Computed values

| compound | space group | system | method | calculated band gap [eV] |
|---|---|---|---|---|
| AgLa₂P₂O | C2/m | - | HSE06 | 0.60 |
| ZrICl | P1 | Cm-ordered | HSE06+D3 | 0.83 |
| Zn₂CdMg₃Te₆ | Cm | - | HSE06 | 2.44 |
| Ga4Al2N3AsP2 | R3 | - | rMS-RPBEl | 0.00 |